Calculated properties

Crystal	Space group	Method	Mean Bader basin volume (Ag) [Å³]	Mean Bader basin volume (Bi) [Å³]	Mean Bader basin volume (Cl) [Å³]
monoclinic Ag2BiCl5	No. 15	r2SCAN+rVV10	19.8	20.5	29.0